Calculated properties

crystal, space group, case, method, result
Sn₃Au₂Pd, R3̄c, "Ni substituting for Pd, 1 out of 4", r2SCAN meta-GGA, lattice parameter along the a axis 7.333 angstrom; cell parameter along the c axis 16.70 angstrom; average distance from the dopant site to its 8 nearest neighbors 2.709 angstrom; ΔV/V (per-atom volumes) -1.185 %
Ti₆N₂O, P3̄1m, -, r2SCAN meta-GGA, lattice parameter along the a axis 5.168 angstrom; cell parameter along the c axis 4.767 angstrom
Ca2LaCu, P4mm, -, DFT (PBEsol), lattice parameter along the a axis 3.598 angstrom; cell parameter along the c axis 9.423 angstrom
chalcopyrite CuBS₂, -, "Au substituting for Cu, 1 out of 8", r2SCAN meta-GGA, lattice parameter along the a axis 5.037 angstrom; cell parameter along the c axis 9.025 angstrom; average distance from the dopant site to its 4 nearest neighbors 2.395 angstrom; ΔV/V (per-atom volumes) 1.870 %